{"compound": "amorphous LiTaO3", "method": "r²SCAN+rVV10", "remark": "a learned potential made the glass", "ε∞": 3.70, "static dielectric constant": 16.6}
{"compound": "amorphous GeSiTeSe (atomic ratio Ge:Si:Te:Se = 42:14:27:17)", "method": "r²SCAN+rVV10", "remark": "a learned potential made the glass", "ε∞": 13.2, "static dielectric constant": 18.1}
{"compound": "amorphous Zn56In44 oxide", "method": "r²SCAN+rVV10", "remark": "a learned potential made the glass", "ε∞": 4.49, "static dielectric constant": 15.3}
{"compound": "amorphous Hf–Mg–Zr–O–N (17.6 at.% Hf, 15.3 at.% Mg, 6.3 at.% Zr, 56.6 at.% O and 4.3 at.% N)", "method": "r²SCAN+rVV10", "remark": "a learned potential made the glass", "ε∞": 4.06, "static dielectric constant": 19.2}
{"compound": "amorphous Si–B–O–N (33.2 at.% Si, 8.3 at.% B, 18.2 at.% O and 40.4 at.% N)", "method": "r²SCAN+rVV10", "remark": "a learned potential made the glass", "ε∞": 3.48, "static dielectric constant": 6.82}
{"compound": "amorphous La–Nb–O (22 at.% La, 12.9 at.% Nb and 65.2 at.% O)", "method": "r²SCAN+rVV10", "remark": "a learned potential made the glass", "ε∞": 4.35, "static dielectric constant": 23.9}
{"compound": "amorphous B–K–Si–O (27.5 at.% B, 7.5 at.% K, 6.7 at.% Si and 58.3 at.% O)", "method": "r²SCAN+rVV10", "remark": "a learned potential made the glass", "ε∞": 2.22, "static dielectric constant": 5.07}
{"compound": "amorphous Al–Hf–O (25.6 at.% Al, 12 at.% Hf and 62.4 at.% O)", "method": "r²SCAN+rVV10", "remark": "a learned potential made the glass", "ε∞": 3.36, "static dielectric constant": 12.7}
{"compound": "amorphous B–Y–Si–O (26.4 at.% B, 6.6 at.% Y, 5.8 at.% Si and 61.2 at.% O)", "method": "r²SCAN+rVV10", "remark": "a learned potential made the glass", "ε∞": 2.56, "static dielectric constant": 6.17}
{"compound": "amorphous Si–B–Al–O (18.5 at.% Si, 13.1 at.% B, 4.7 at.% Al and 63.7 at.% O)", "method": "r²SCAN+rVV10", "remark": "a learned potential made the glass; the cells have voids", "ε∞": 2.23, "static dielectric constant": 4.35}
{"compound": "amorphous Ta–Zr–Al–O (14.2 at.% Ta, 10.6 at.% Zr, 7.4 at.% Al and 67.8 at.% O)", "method": "r²SCAN+rVV10", "remark": "a learned potential made the glass", "ε∞": 4.16, "static dielectric constant": 18.5}
{"compound": "amorphous Hf3.3Te30O66.7", "method": "r²SCAN+rVV10", "remark": "a learned potential made the glass", "ε∞": 4.54, "static dielectric constant": 19.5}
{"compound": "amorphous SiN1.083 (2.686 g/cc)", "method": "r²SCAN+rVV10", "remark": "a learned potential made the glass", "ε∞": 5.10, "static dielectric constant": 9.37}
{"compound": "amorphous Sn–Mg–Zn–W–O (21.1 at.% Sn, 8.6 at.% Mg, 6 at.% Zn, 1.9 at.% W and 62.4 at.% O)", "method": "r²SCAN+rVV10", "remark": "a learned potential made the glass", "ε∞": 3.96, "static dielectric constant": 14.3}
{"compound": "amorphous GeTeSe (atomic ratio Ge:Te:Se = 15:10:75)", "method": "r²SCAN+rVV10", "remark": "a learned potential made the glass", "ε∞": 7.55, "static dielectric constant": 9.77}
{"compound": "amorphous Ge19Se49S32", "method": "r²SCAN+rVV10", "remark": "a learned potential made the glass", "ε∞": 5.63, "static dielectric constant": 6.94}